Relaxed structures from a DFT study of As on Ga's site next to Zn on Ga's site in GaAs (F-43m)

They can include metastable forms and reference structures, such as a clean host or a free molecule. Learned potentials proposed many of the starting structures, and made any amorphous part.

A periodic cell (As129Ga126Zn, charge +1), relaxed in HSE06:
256
Lattice="-11.3671 11.3671 11.3671 11.3671 -11.3671 11.3671 11.3671 11.3671 -11.3671" pbc="T T T"
As 12.794 7.112 -7.112
As 9.94 9.941 -7.08
Ga 5.677 5.678 -5.678
Ga 11.36 5.683 -5.684
Ga 8.509 8.509 -5.666
Ga 11.366 11.365 -5.661
Ga 8.529 14.202 -5.682
As 7.1 4.259 -4.259
As 12.789 4.267 -4.268
As 4.262 7.104 -4.26
As 9.944 7.1 -4.256
As 7.101 9.946 -4.258
As 4.268 12.787 -4.27
As 9.943 12.787 -4.255
Ga 2.859 17.029 -2.855
Ga 11.368 2.844 -2.844
Ga 17.04 2.846 -2.829
Ga 2.838 5.692 -2.84
Ga 8.521 5.678 -2.835
Ga 14.2 5.691 -2.841
Ga 5.679 8.524 -2.836
Ga 11.36 8.526 -2.833
Ga 2.845 11.365 -2.846
Ga 8.522 11.363 -2.834
Ga 5.69 14.201 -2.845
As 12.788 1.423 -1.424
As 4.248 4.25 -1.425
As 9.947 4.262 -1.42
As 15.616 4.273 -1.423
As 7.097 7.098 -1.419
As 12.783 7.108 -1.419
As 4.262 9.947 -1.42
As 9.942 9.945 -1.415
As 1.422 12.785 -1.423
As 7.104 12.786 -1.418
As 4.268 15.621 -1.422
As 1.428 18.44 -1.426
Ga 19.832 2.86 -0.076
Ga 2.866 19.863 -0.057
Ga 11.37 0.002 -0.001
Ga 17.033 0.031 -0.011
Ga 8.532 2.841 0.002
Ga 14.202 2.847 -0.001
Ga 5.677 5.678 0.007
Ga 11.364 5.686 0.003
Ga 17.049 5.679 -0.006
Ga 2.84 8.53 0.002
Ga 8.519 8.522 0.006
Ga 5.683 11.365 0.004
Ga 2.845 14.199 -0.001
Ga 0.002 17.027 0.003
As -0.001 22.711 0
Ga 2.856 2.857 0.052
As 1.439 -1.431 1.439
As 7.113 -1.422 1.421
As 12.787 -1.422 1.421
As 4.287 1.425 1.424
As 9.95 1.424 1.423
As 15.612 1.421 1.428
As 21.301 1.427 1.416
As 1.421 4.286 1.422
As 7.11 4.263 1.419
As 12.783 4.265 1.422
As 4.263 7.109 1.42
As 9.945 7.106 1.422
As 1.42 9.949 1.42
As 7.104 9.947 1.424
As -1.424 12.785 1.423
As 4.264 12.786 1.423
As 1.423 15.619 1.423
As -1.427 18.44 1.429
Ga 5.691 -2.839 2.839
Ga 11.367 -2.844 2.842
Ga 8.533 0.004 2.843
Ga 14.197 0 2.846
Ga 11.366 2.849 2.848
Ga 17.041 2.839 2.834
Ga -2.84 5.692 2.839
Ga 8.527 5.686 2.843
Ga 14.207 5.682 2.84
Ga 0.001 8.53 2.84
Ga 5.685 8.528 2.848
Ga 11.361 8.532 2.844
Ga -2.846 11.365 2.845
Ga 2.844 11.365 2.844
Ga 8.523 11.37 2.847
Ga -0.002 14.199 2.846
Ga 5.686 14.204 2.846
Ga 2.84 17.04 2.84
Ga 19.867 -0.062 2.855
Ga 2.87 0.056 2.87
Ga 0.051 2.857 2.857
Ga 5.701 2.857 2.856
Ga 2.853 5.7 2.854
Ga -2.856 17.029 2.859
Ga -0.058 19.863 2.867
As 18.482 1.424 4.247
As -1.426 4.25 4.249
As 7.101 -4.263 4.261
As 12.788 -4.267 4.267
As 18.464 -4.267 4.266
As 4.256 -1.425 4.256
As 9.947 -1.421 4.262
As 15.625 -1.422 4.263
As 1.424 1.425 4.288
As 7.11 1.423 4.267
As 12.782 1.421 4.267
As 4.267 4.267 4.267
As 9.946 4.272 4.271
As 15.63 4.261 4.261
As -4.261 7.105 4.263
As 1.419 7.109 4.264
As 7.107 7.101 4.259
As 12.785 7.104 4.259
As -1.42 9.947 4.262
As 4.264 9.949 4.265
As 9.943 9.947 4.266
As -4.27 12.787 4.269
As 1.423 12.786 4.264
As 7.102 12.787 4.269
As -1.422 15.621 4.269
As 4.262 15.629 4.262
Ga 2.838 -2.839 5.692
Ga 8.523 -2.839 5.679
Ga 14.205 -2.843 5.686
Ga 5.683 0.008 5.683
Ga 11.364 0.001 5.686
Ga 17.054 -0.007 5.677
Ga 8.529 2.849 5.69
Ga 14.209 2.839 5.68
Ga 2.855 2.857 5.702
Ga -5.679 5.678 5.677
Ga 0.006 5.678 5.678
Ga 5.688 5.694 5.688
Ga 11.367 5.697 5.695
Ga -2.837 8.524 5.68
Ga 2.847 8.528 5.685
Ga 8.5 8.541 5.688
Ga 14.214 8.517 5.671
Ga 5.701 11.346 5.701
Ga 0.003 11.365 5.684
Ga -2.845 14.201 5.69
Ga 2.845 14.204 5.686
Ga 5.683 17.048 5.684
As 12.798 -7.109 7.115
As 4.26 -4.262 7.102
As 9.944 -4.261 7.1
As 1.421 -1.422 7.113
As 7.099 -1.422 7.1
As 12.787 -1.42 7.104
As 4.266 1.423 7.111
As 9.945 1.421 7.106
As -4.26 4.259 7.1
As 1.418 4.263 7.11
As 7.108 4.271 7.108
As 12.787 4.259 7.101
As -1.42 7.098 7.098
As 4.258 7.101 7.108
As 9.939 7.128 7.117
As -4.258 9.946 7.102
As 1.423 9.947 7.104
As 7.122 9.946 7.123
As 12.777 9.944 7.079
As -1.418 12.787 7.105
As 4.269 12.787 7.103
As 9.933 12.784 7.08
As 7.099 15.622 7.1
Ga 8.507 -5.675 8.507
Ga 5.678 -2.839 8.524
Ga 11.362 -2.838 8.521
Ga 2.843 0.004 8.533
Ga 8.521 0.002 8.522
Ga 0.001 2.841 8.532
Ga 5.689 2.849 8.53
Ga 11.369 2.838 8.526
Ga -2.836 5.678 8.521
Ga 2.842 5.686 8.528
Ga 8.53 5.69 8.531
Ga -5.666 8.509 8.51
Ga 0.005 8.523 8.519
Ga 5.687 8.541 8.5
Ga 11.412 8.514 8.529
Ga -2.835 11.364 8.523
Ga 2.846 11.371 8.523
Zn 8.497 11.431 8.498
Ga -5.682 14.202 8.529
As 9.937 -7.089 9.938
As 7.1 -4.261 9.944
As 12.786 -4.257 9.945
As 4.262 -1.421 9.948
As 9.942 -1.419 9.943
As 7.105 1.421 9.945
As -1.421 4.262 9.948
As 4.271 4.272 9.947
As 9.945 4.258 9.945
As -4.257 7.1 9.945
As 1.422 7.106 9.946
As 7.116 7.128 9.94
As -7.081 9.941 9.941
As -1.416 9.945 9.942
As 4.266 9.948 9.943
As 9.931 9.954 9.931
As -4.256 12.787 9.944
As 7.079 12.784 9.934
As 1.423 1.424 9.951
Ga 11.358 -5.669 11.359
Ga 2.842 -2.843 11.368
Ga 8.521 -2.838 11.362
Ga -0.002 0.002 11.371
Ga 5.685 0.001 11.365
Ga 11.365 -0.001 11.365
Ga -2.844 2.844 11.369
Ga 2.848 2.849 11.367
Ga 8.525 2.838 11.37
Ga -5.685 5.683 11.361
Ga 0.002 5.686 11.365
Ga 5.694 5.697 11.368
Ga -2.834 8.526 11.361
Ga 2.843 8.532 11.362
Ga 8.529 8.514 11.412
Ga -5.662 11.365 11.366
As 7.114 -7.108 12.799
As 4.266 -4.267 12.789
As 9.944 -4.257 12.786
As 1.421 -1.422 12.787
As 7.103 -1.42 12.787
As -1.424 1.423 12.789
As 4.266 1.421 12.783
As -4.269 4.267 12.79
As 1.422 4.265 12.784
As 7.101 4.259 12.787
As -7.113 7.112 12.794
As -1.419 7.108 12.784
As 4.259 7.104 12.786
As 7.078 9.944 12.778
Ga 5.685 -2.843 14.206
Ga 2.846 0 14.198
Ga -0.001 2.847 14.203
Ga 5.679 2.839 14.21
Ga -2.842 5.691 14.2
Ga 2.839 5.682 14.208
Ga 5.671 8.517 14.215
As 4.262 -1.422 15.625
As 1.428 1.421 15.613
As -1.423 4.272 15.617
As 4.26 4.261 15.631
Ga -0.012 0.031 17.034
Ga -2.829 2.846 17.04
Ga 2.833 2.839 17.041
Ga -0.006 5.679 17.05
Ga 5.676 -0.007 17.054
As 4.266 -4.267 18.465
As 4.246 1.424 18.483
Ga -0.077 2.859 19.833
Ga 2.854 -0.062 19.867
As 1.416 1.426 21.302

A periodic cell (As129Ga126Zn, net moment 1 μB), relaxed in HSE06:
256
Lattice="-11.3671 11.3671 11.3671 11.3671 -11.3671 11.3671 11.3671 11.3671 -11.3671" pbc="T T T"
As 12.793 7.095 -7.095
As 9.941 9.944 -7.095
Ga 5.681 5.683 -5.683
Ga 11.365 5.674 -5.675
Ga 17.054 5.677 -5.679
Ga 8.517 8.517 -5.676
Ga 11.365 11.365 -5.674
Ga 8.524 14.207 -5.682
As 7.103 4.262 -4.262
As 12.79 4.258 -4.26
As 4.265 7.109 -4.263
As 9.945 7.102 -4.26
As 7.102 9.947 -4.261
As 4.258 12.788 -4.261
As 9.943 12.787 -4.26
Ga 11.368 2.84 -2.839
Ga 17.047 2.841 -2.822
Ga 2.842 5.692 -2.844
Ga 8.523 5.682 -2.839
Ga 14.201 5.689 -2.839
Ga 5.683 8.527 -2.839
Ga 11.362 8.527 -2.838
Ga 2.839 11.366 -2.84
Ga 8.523 11.365 -2.838
Ga 5.687 14.203 -2.842
Ga 2.853 17.035 -2.849
As 12.79 1.42 -1.421
As 4.261 4.264 -1.426
As 9.946 4.262 -1.42
As 15.618 4.273 -1.422
As 7.103 7.105 -1.42
As 12.782 7.109 -1.42
As 4.261 9.946 -1.42
As 9.944 9.948 -1.418
As 1.419 12.787 -1.42
As 7.105 12.786 -1.419
As 4.268 15.623 -1.42
As 1.43 18.447 -1.423
Ga 11.369 0.003 -0.001
Ga 17.044 0.032 -0.011
Ga 8.527 2.841 0
Ga 14.205 2.847 0.001
Ga 2.851 2.853 0.014
Ga 19.825 2.865 -0.044
Ga 5.683 5.684 0.002
Ga 11.363 5.687 0.003
Ga 17.039 5.69 -0.001
Ga 2.839 8.526 0
Ga 8.522 8.527 0.004
Ga 5.683 11.365 0.003
Ga 2.845 14.202 0.001
Ga 0.002 17.036 0.003
Ga 2.871 19.856 -0.03
As 0.004 22.721 0.005
As 7.107 -1.421 1.421
As 12.789 -1.419 1.418
As 4.268 1.42 1.418
As 9.947 1.423 1.422
As 15.616 1.422 1.429
As 1.415 4.268 1.416
As 7.105 4.261 1.418
As 12.783 4.265 1.422
As 4.261 7.105 1.42
As 9.944 7.106 1.423
As 1.418 9.947 1.419
As 7.103 9.946 1.425
As -1.421 12.787 1.42
As 4.264 12.786 1.423
As 1.423 15.622 1.424
As 7.107 15.625 1.424
As -1.424 18.448 1.431
As 21.237 1.469 1.458
As 1.472 21.244 1.471
Ga 5.69 -2.843 2.843
Ga 11.368 -2.838 2.837
Ga 8.527 0.003 2.843
Ga 14.201 0.002 2.845
Ga 5.687 2.846 2.845
Ga 11.364 2.846 2.846
Ga 17.04 2.844 2.839
Ga -2.845 5.693 2.843
Ga 2.843 5.686 2.843
Ga 8.523 5.683 2.841
Ga 14.204 5.686 2.842
Ga 0 8.526 2.84
Ga 5.681 8.525 2.846
Ga 11.359 8.533 2.847
Ga -2.841 11.366 2.84
Ga 2.841 11.363 2.841
Ga 0 14.202 2.845
Ga 5.689 14.201 2.849
Ga 2.844 17.041 2.845
Ga 2.861 0.02 2.861
Ga 19.857 -0.031 2.861
Ga 0.013 2.854 2.852
Ga 8.523 11.369 2.85
Ga -2.849 17.036 2.853
Ga -0.03 19.856 2.87
As 7.104 -4.265 4.263
As 12.789 -4.258 4.257
As 18.468 -4.264 4.263
As 4.266 -1.425 4.266
As 9.946 -1.42 4.262
As 15.627 -1.42 4.262
As 1.417 1.42 4.268
As 7.105 1.423 4.264
As 12.782 1.422 4.266
As 18.462 1.425 4.267
As -1.427 4.264 4.262
As 4.262 4.263 4.262
As 9.945 4.268 4.267
As 15.625 4.265 4.264
As -4.264 7.109 4.265
As 1.419 7.104 4.261
As 7.106 7.1 4.258
As 12.783 7.106 4.262
As -1.42 9.946 4.262
As 4.26 9.948 4.261
As 9.942 9.948 4.271
As -4.262 12.788 4.259
As 1.423 12.786 4.264
As 7.104 12.786 4.272
As -1.421 15.623 4.268
As 4.264 15.626 4.265
Ga 2.842 -2.843 5.69
Ga 8.525 -2.842 5.682
Ga 14.207 -2.84 5.682
Ga 5.687 0.003 5.688
Ga 11.363 0.001 5.685
Ga 17.043 -0.002 5.687
Ga 2.845 2.846 5.687
Ga 8.525 2.848 5.686
Ga 14.205 2.841 5.683
Ga -5.684 5.683 5.681
Ga 0.001 5.685 5.684
Ga 5.683 5.689 5.684
Ga 11.362 5.694 5.692
Ga -2.84 8.527 5.683
Ga 2.845 8.525 5.682
Ga 8.498 8.539 5.692
Ga 14.207 8.524 5.679
Ga 5.697 11.341 5.698
Ga 0.003 11.365 5.684
Ga -2.843 14.203 5.687
Ga 2.848 14.201 5.689
As 12.799 -7.089 7.097
As 4.262 -4.265 7.105
As 9.944 -4.263 7.102
As 1.42 -1.421 7.108
As 7.104 -1.422 7.105
As 12.786 -1.421 7.104
As 4.263 1.423 7.106
As 9.943 1.422 7.105
As -4.263 4.262 7.104
As 1.417 4.261 7.105
As 7.106 4.27 7.106
As 12.785 4.262 7.103
As -1.421 7.105 7.104
As 4.257 7.1 7.106
As 9.942 7.122 7.111
As -4.262 9.947 7.103
As 1.424 9.946 7.104
As 12.778 9.947 7.089
As 7.118 9.95 7.118
As -1.419 12.786 7.105
As 4.271 12.786 7.105
As 9.938 12.787 7.09
As 7.102 15.62 7.103
Ga 8.515 -5.685 8.516
Ga 5.681 -2.842 8.525
Ga 11.363 -2.842 8.522
Ga 2.842 0.003 8.528
Ga 8.524 0.001 8.525
Ga -0.001 2.841 8.527
Ga 5.685 2.848 8.525
Ga 11.367 2.841 8.526
Ga -2.839 5.682 8.524
Ga 2.84 5.683 8.523
Ga 8.528 5.694 8.528
Ga -5.676 8.517 8.518
Ga 0.004 8.527 8.523
Ga 5.691 8.54 8.498
Ga 11.394 8.519 8.537
Ga -2.839 11.366 8.524
Ga 2.85 11.369 8.524
Zn 8.507 11.414 8.508
Ga -5.683 14.207 8.524
As 9.939 -7.103 9.94
As 7.101 -4.263 9.945
As 12.785 -4.261 9.945
As 4.261 -1.42 9.946
As 9.944 -1.421 9.945
As 1.421 1.423 9.948
As 7.104 1.422 9.944
As -1.421 4.262 9.947
As 4.266 4.268 9.946
As 9.944 4.262 9.945
As -4.26 7.102 9.946
As 1.422 7.106 9.945
As 7.11 7.122 9.943
As -7.095 9.943 9.942
As -1.419 9.948 9.945
As 4.27 9.948 9.943
As 9.916 9.932 9.916
As -4.261 12.787 9.944
As 7.09 12.787 9.939
Ga 11.357 -5.681 11.358
Ga 2.836 -2.838 11.368
Ga 8.521 -2.842 11.364
Ga -0.001 0.003 11.37
Ga 5.685 0.001 11.364
Ga 11.365 -0.001 11.365
Ga -2.839 2.84 11.369
Ga 2.845 2.846 11.365
Ga 8.525 2.841 11.367
Ga -5.675 5.674 11.366
Ga 0.002 5.687 11.364
Ga 5.691 5.694 11.363
Ga -2.838 8.527 11.362
Ga 2.847 8.533 11.359
Ga 8.537 8.52 11.394
Ga -5.675 11.365 11.365
As 7.095 -7.088 12.8
As 4.256 -4.257 12.79
As 9.944 -4.261 12.786
As 1.417 -1.419 12.789
As 7.103 -1.421 12.786
As -1.422 1.42 12.791
As 4.265 1.422 12.782
As 1.422 4.265 12.784
As 7.102 4.262 12.786
As -7.095 7.095 12.794
As -1.42 7.109 12.783
As 4.261 7.106 12.784
As 7.088 9.947 12.778
Ga 5.681 -2.84 14.208
Ga 2.845 0.003 14.201
Ga 0 2.847 14.206
Ga 5.682 2.841 14.206
Ga -2.84 5.689 14.202
Ga 2.842 5.686 14.205
Ga 5.678 8.524 14.207
As 4.261 -1.42 15.627
As 1.428 1.422 15.617
As -1.422 4.272 15.619
As 4.263 4.264 15.626
Ga -0.011 0.031 17.044
Ga 5.686 -0.002 17.044
Ga -2.823 2.841 17.048
Ga 2.838 2.844 17.041
Ga -0.002 5.689 17.04
As 4.262 -4.264 18.468
As 4.266 1.425 18.463
Ga -0.044 2.864 19.827
Ga 2.86 -0.032 19.858
As 1.457 1.467 21.24

A periodic cell (As129Ga126Zn, charge -1), relaxed in HSE06:
256
Lattice="-11.3671 11.3671 11.3671 11.3671 -11.3671 11.3671 11.3671 11.3671 -11.3671" pbc="T T T"
As 12.793 7.078 -7.077
As 9.943 9.946 -7.107
Ga 5.685 5.687 -5.686
Ga 11.37 5.664 -5.664
Ga 8.525 8.525 -5.684
Ga 11.364 11.364 -5.686
Ga 8.52 14.211 -5.683
As 12.791 4.249 -4.251
As 7.107 4.265 -4.265
As 4.267 7.113 -4.265
As 9.946 7.104 -4.262
As 7.104 9.948 -4.263
As 4.249 12.79 -4.251
As 9.944 12.788 -4.265
Ga 11.369 2.834 -2.833
Ga 17.054 2.836 -2.815
Ga 2.847 5.692 -2.848
Ga 8.526 5.685 -2.84
Ga 14.203 5.686 -2.836
Ga 5.686 8.529 -2.841
Ga 11.363 8.528 -2.841
Ga 2.834 11.366 -2.834
Ga 8.525 11.367 -2.842
Ga 5.684 14.205 -2.839
Ga 2.848 17.041 -2.842
As 7.102 1.421 -1.423
As 12.793 1.418 -1.418
As 18.467 1.424 -1.423
As 4.273 4.276 -1.426
As 9.945 4.262 -1.42
As 15.62 4.273 -1.42
As 7.11 7.111 -1.42
As 12.781 7.11 -1.42
As 4.261 9.946 -1.419
As 9.947 9.951 -1.42
As 1.416 12.79 -1.417
As 7.106 12.785 -1.419
As 4.268 15.624 -1.418
As 1.432 18.454 -1.42
As 0.017 0.002 0.018
Ga 11.369 0.004 0
Ga 17.053 0.032 -0.01
Ga 2.845 2.849 -0.023
Ga 8.522 2.841 -0.001
Ga 14.209 2.847 0.003
Ga 19.818 2.871 -0.013
Ga 5.689 5.691 -0.003
Ga 11.363 5.687 0.003
Ga 17.029 5.701 0.004
Ga 2.839 8.522 -0.001
Ga 8.527 8.531 0.004
Ga -0.001 11.365 -0.001
Ga 5.684 11.364 0.004
Ga 2.845 14.205 0.003
Ga 0.003 17.044 0.004
Ga 2.876 19.848 -0.004
As 7.103 -1.421 1.421
As 12.791 -1.416 1.415
As 4.25 1.415 1.412
As 9.945 1.422 1.421
As 15.621 1.424 1.43
As 1.411 4.251 1.411
As 7.1 4.259 1.418
As 12.783 4.266 1.423
As 4.259 7.101 1.42
As 9.943 7.106 1.424
As 1.417 9.945 1.418
As 7.103 9.946 1.426
As -1.418 12.79 1.417
As 4.264 12.786 1.424
As 1.425 15.625 1.426
As -1.421 18.453 1.433
As 21.186 1.497 1.488
As 1.496 21.193 1.497
Ga 5.688 -2.846 2.846
Ga 11.368 -2.832 2.831
Ga 17.052 -2.836 2.835
Ga 8.523 0.002 2.842
Ga 14.204 0.005 2.845
Ga -0.023 2.848 2.845
Ga 5.674 2.837 2.835
Ga 11.363 2.845 2.844
Ga 17.042 2.849 2.844
Ga -2.849 5.692 2.847
Ga 2.833 5.674 2.834
Ga 8.519 5.681 2.84
Ga 14.201 5.689 2.845
Ga -0.001 8.522 2.84
Ga 5.679 8.522 2.845
Ga -2.835 11.366 2.834
Ga 2.839 11.362 2.84
Ga 0.003 14.205 2.846
Ga -2.843 17.041 2.849
Ga 2.848 17.043 2.849
Ga 2.851 -0.014 2.852
Ga 19.848 -0.003 2.867
Ga 11.357 8.534 2.851
Ga 8.524 11.367 2.854
Ga 5.692 14.198 2.852
Ga -0.005 19.847 2.877
As 12.79 -4.248 4.248
As -4.252 12.79 4.25
As 7.107 -4.266 4.265
As 18.471 -4.261 4.26
As 4.275 -1.424 4.275
As 9.945 -1.42 4.261
As 15.629 -1.418 4.262
As 1.411 1.415 4.251
As 7.101 1.423 4.261
As 12.782 1.422 4.266
As 18.444 1.426 4.286
As -1.426 4.275 4.273
As 4.258 4.259 4.258
As 9.945 4.265 4.264
As 15.622 4.268 4.267
As -4.266 7.113 4.268
As 1.419 7.101 4.26
As 7.105 7.099 4.259
As 12.782 7.108 4.265
As -1.42 9.946 4.262
As 4.257 9.947 4.258
As 9.942 9.948 4.275
As 1.423 12.786 4.265
As 7.106 12.784 4.275
As -1.419 15.624 4.269
As 4.267 15.623 4.268
Ga 5.691 -5.693 5.692
Ga 2.845 -2.846 5.689
Ga 8.527 -2.844 5.685
Ga 14.209 -2.837 5.679
Ga 5.691 -0.001 5.692
Ga 11.363 0.001 5.686
Ga 17.032 0.004 5.699
Ga 2.835 2.837 5.675
Ga 8.521 2.847 5.683
Ga 14.202 2.844 5.686
Ga -5.687 5.687 5.685
Ga -0.003 5.691 5.689
Ga 5.679 5.685 5.68
Ga 11.358 5.692 5.69
Ga -2.842 8.529 5.687
Ga 2.844 8.521 5.679
Ga 8.497 8.538 5.697
Ga 5.696 11.337 5.697
Ga 0.003 11.364 5.685
Ga -2.84 14.205 5.685
Ga 2.851 14.198 5.693
As 12.8 -7.069 7.078
As 4.265 -4.266 7.108
As 9.945 -4.265 7.103
As 1.42 -1.421 7.104
As 7.109 -1.421 7.11
As 12.785 -1.421 7.105
As 4.261 1.423 7.101
As 9.943 1.423 7.105
As -4.265 4.265 7.108
As 1.418 4.259 7.101
As 7.105 4.269 7.105
As 12.783 4.264 7.104
As -1.42 7.111 7.11
As 4.258 7.099 7.106
As 9.947 7.118 7.107
As -4.264 9.948 7.104
As 1.425 9.946 7.104
As 7.116 9.955 7.116
As 12.779 9.951 7.098
As -1.42 12.785 7.107
As 4.275 12.784 7.107
As 7.105 15.618 7.106
Ga 8.523 -5.693 8.524
Ga 5.684 -2.844 8.528
Ga 11.365 -2.845 8.523
Ga 2.842 0.002 8.524
Ga 8.528 0 8.528
Ga -0.002 2.841 8.523
Ga 5.682 2.847 8.522
Ga 11.364 2.844 8.526
Ga -2.841 5.685 8.526
Ga 2.839 5.681 8.52
Ga 8.526 5.699 8.527
Ga -5.685 8.525 8.525
Ga 0.003 8.531 8.527
Ga 5.696 8.538 8.498
Ga 11.379 8.527 8.548
Ga -2.843 11.367 8.525
Ga 2.853 11.367 8.525
Zn 8.519 11.399 8.52
Ga -5.684 14.211 8.521
As 9.942 -7.116 9.942
As 7.102 -4.265 9.946
As 12.786 -4.265 9.945
As 4.261 -1.42 9.945
As 9.946 -1.423 9.947
As 1.42 1.422 9.945
As 7.104 1.423 9.943
As -1.42 4.262 9.946
As 4.263 4.265 9.945
As 9.944 4.266 9.945
As -4.263 7.104 9.947
As 1.423 7.106 9.944
As 7.107 7.118 9.947
As -7.108 9.946 9.943
As 4.274 9.948 9.943
As 9.913 9.921 9.914
As -1.421 9.951 9.948
Ga 11.356 -5.692 11.357
Ga 2.831 -2.832 11.369
Ga 8.522 -2.845 11.366
Ga 0 0.004 11.37
Ga 5.685 0.001 11.364
Ga -2.834 2.835 11.37
Ga 2.843 2.845 11.364
Ga 8.526 2.844 11.365
Ga -5.665 5.664 11.371
Ga 0.002 5.687 11.364
Ga 5.689 5.692 11.358
Ga -2.842 8.528 11.364
Ga 2.85 8.534 11.357
Ga 8.547 8.527 11.379
Ga -5.686 11.365 11.365
As 7.078 -7.069 12.8
As 9.945 -4.265 12.786
As 4.247 -4.248 12.791
As 1.414 -1.416 12.792
As 7.104 -1.421 12.786
As -1.418 1.418 12.794
As 4.266 1.422 12.783
As -4.251 4.249 12.792
As 1.422 4.266 12.784
As 7.104 4.264 12.784
As -7.078 7.078 12.794
As -1.421 7.11 12.782
As 4.264 7.108 12.783
As 7.097 9.951 12.78
Ga 5.679 -2.837 14.21
Ga 2.844 0.005 14.205
Ga 0.003 2.847 14.21
Ga 5.686 2.844 14.203
Ga -2.837 5.686 14.204
Ga 2.844 5.689 14.201
As 4.261 -1.418 15.63
As 1.429 1.424 15.621
As -1.42 4.273 15.621
As 4.266 4.268 15.623
Ga 5.698 0.004 17.033
Ga 2.843 2.849 17.043
Ga 0.003 5.701 17.029
Ga 2.834 -2.836 17.053
Ga -0.01 0.032 17.054
Ga -2.816 2.836 17.055
As 4.286 1.426 18.445
As 4.259 -4.261 18.472
As -1.423 1.424 18.467
Ga 2.867 -0.003 19.849
Ga -0.014 2.871 19.819
As 1.487 1.498 21.186
